wurtzite AlN (space group P63mc), H on N's site, charge -2, H relaxed off the site, like an interstitial beside a vacancy, no free-carrier scattering, 1e20 defects/cm³ by r2SCAN + T-matrix and Boltzmann transport (remark: this method missed its lab check on dopants that give free carriers; the defect's scattering is probably a little low; its structure depends on the supercell's size) => mean inverse phonon lifetime at 2 THz from defect-induced force-constant changes alone 0.98 ns⁻¹, mean inverse phonon lifetime at 3 THz from defect-induced force-constant changes alone 8.9 ns⁻¹, mean inverse phonon lifetime at 4 THz from defect-induced force-constant changes alone 100 ns⁻¹, mean inverse phonon lifetime at 6 THz from defect-induced force-constant changes alone 120 ns⁻¹, mean inverse phonon lifetime at 8 THz from defect-induced force-constant changes alone 120 ns⁻¹, mean inverse phonon lifetime at 12 THz from defect-induced force-constant changes alone 170 ns⁻¹
cubic AsB, Sb on the B site, q = +2, defect density 1×10²⁰ cm⁻³, without phonon-carrier scattering by r2SCAN + T-matrix and Boltzmann transport (remark: this method missed its lab check on dopants that give free carriers) => mean inverse phonon lifetime at 1.5 THz from defect-induced force-constant changes alone 0.15 ns⁻¹, mean inverse phonon lifetime at 2 THz from defect-induced force-constant changes alone 0.54 ns⁻¹, mean inverse phonon lifetime at 3 THz from defect-induced force-constant changes alone 4.9 ns⁻¹, mean inverse phonon lifetime at 4 THz from defect-induced force-constant changes alone 63 ns⁻¹, mean inverse phonon lifetime at 6 THz from defect-induced force-constant changes alone 57 ns⁻¹, mean inverse phonon lifetime at 8 THz from defect-induced force-constant changes alone 28 ns⁻¹
zinc-blende GaP, C on the Ga site, off-centre C configuration, q = -1, n_def = 1 × 10^20 cm^-3, phonon–electron scattering omitted by HSE06 (partly with r2SCAN force constants) + T-matrix and Boltzmann transport (remark: the same calculation in r2SCAN missed its lab check on dopants that give free carriers; the defect's scattering is probably a little low; from a small supercell, whose images affect the defect strongly) => mean inverse phonon lifetime at 0.5 THz from defect-induced force-constant changes alone 0.014 ns⁻¹, mean inverse phonon lifetime at 1 THz from defect-induced force-constant changes alone 0.29 ns⁻¹, mean inverse phonon lifetime at 1.5 THz from defect-induced force-constant changes alone 2.4 ns⁻¹, mean inverse phonon lifetime at 2 THz from defect-induced force-constant changes alone 18 ns⁻¹, mean inverse phonon lifetime at 3 THz from defect-induced force-constant changes alone 55 ns⁻¹
4H-CSi, Zn on the C site, 4H phase, C h-site, charge q = 0, 2 unpaired spins, defect density 1e20 cm⁻³ by PBEsol (partly with r2SCAN force constants) + T-matrix and Boltzmann transport (remark: the same calculation in r2SCAN missed its lab check; leaves out scattering by the defect's spin or reorientation; from a small supercell, whose images affect the defect strongly; sensitive to a small gap between the defect's levels) => mean inverse phonon lifetime at 2 THz from defect-induced force-constant changes alone 2.1 ns⁻¹, mean inverse phonon lifetime at 3 THz from defect-induced force-constant changes alone 15 ns⁻¹, mean inverse phonon lifetime at 4 THz from defect-induced force-constant changes alone 94 ns⁻¹, mean inverse phonon lifetime at 6 THz from defect-induced force-constant changes alone 340 ns⁻¹, mean inverse phonon lifetime at 8 THz from defect-induced force-constant changes alone 200 ns⁻¹, mean inverse phonon lifetime at 12 THz from defect-induced force-constant changes alone 140 ns⁻¹
diamond cubic Si (space group Fd-3m), B at an interstitial site, q = +1, defect density 1×10²⁰ cm⁻³, without phonon-carrier scattering by PBEsol (partly with r2SCAN force constants) + T-matrix and Boltzmann transport (remark: the same calculation in r2SCAN missed its lab check on dopants that give free carriers; from a small supercell, whose images affect the defect strongly) => mean inverse phonon lifetime at 1 THz from defect-induced force-constant changes alone 0.022 ns⁻¹, mean inverse phonon lifetime at 1.5 THz from defect-induced force-constant changes alone 0.15 ns⁻¹, mean inverse phonon lifetime at 2 THz from defect-induced force-constant changes alone 0.62 ns⁻¹, mean inverse phonon lifetime at 3 THz from defect-induced force-constant changes alone 18 ns⁻¹, mean inverse phonon lifetime at 4 THz from defect-induced force-constant changes alone 61 ns⁻¹, mean inverse phonon lifetime at 6 THz from defect-induced force-constant changes alone 140 ns⁻¹
zinc-blende AlAs (space group F-43m), Ge on the Al site, q = +1, defect density 1×10²⁰ cm⁻³, without phonon-carrier scattering by PBEsol (partly with r2SCAN force constants) + T-matrix and Boltzmann transport (remark: the same calculation in r2SCAN missed its lab check on dopants that give free carriers; the defect's scattering is probably a little low) => mean inverse phonon lifetime at 0.5 THz from defect-induced force-constant changes alone 0.0015 ns⁻¹, mean inverse phonon lifetime at 1 THz from defect-induced force-constant changes alone 0.039 ns⁻¹, mean inverse phonon lifetime at 1.5 THz from defect-induced force-constant changes alone 0.29 ns⁻¹, mean inverse phonon lifetime at 2 THz from defect-induced force-constant changes alone 2.9 ns⁻¹, mean inverse phonon lifetime at 3 THz from defect-induced force-constant changes alone 16 ns⁻¹, mean inverse phonon lifetime at 4 THz from defect-induced force-constant changes alone 15 ns⁻¹
β-Ga2O3, N on the O site, 3-fold O site (2 tetrahedral Ga neighbors), q = 0, 1 unpaired e⁻, defect density 1e20 cm^-3 by r2SCAN + T-matrix and Boltzmann transport (remark: this method missed its lab check; leaves out scattering by the defect's spin or reorientation) => mean inverse phonon lifetime at 1.5 THz from defect-induced force-constant changes alone 0.095 ns⁻¹, mean inverse phonon lifetime at 2 THz from defect-induced force-constant changes alone 0.32 ns⁻¹, mean inverse phonon lifetime at 3 THz from defect-induced force-constant changes alone 1.3 ns⁻¹, mean inverse phonon lifetime at 4 THz from defect-induced force-constant changes alone 6.8 ns⁻¹, mean inverse phonon lifetime at 6 THz from defect-induced force-constant changes alone 22 ns⁻¹
corundum (Al2O3), H on the O site, q = -1, H relaxed into a vacancy–H_i-like complex, phonon–electron scattering omitted, n_def = 1 × 10^20 cm^-3 by HSE06 (partly with r2SCAN force constants) + T-matrix and Boltzmann transport (remark: the same calculation in r2SCAN missed its lab check on dopants that give free carriers; the defect's scattering is probably a little low) => mean inverse phonon lifetime at 2 THz from defect-induced force-constant changes alone 1.7 ns⁻¹, mean inverse phonon lifetime at 3 THz from defect-induced force-constant changes alone 20 ns⁻¹, mean inverse phonon lifetime at 4 THz from defect-induced force-constant changes alone 110 ns⁻¹, mean inverse phonon lifetime at 6 THz from defect-induced force-constant changes alone 210 ns⁻¹, mean inverse phonon lifetime at 8 THz from defect-induced force-constant changes alone 150 ns⁻¹, mean inverse phonon lifetime at 12 THz from defect-induced force-constant changes alone 150 ns⁻¹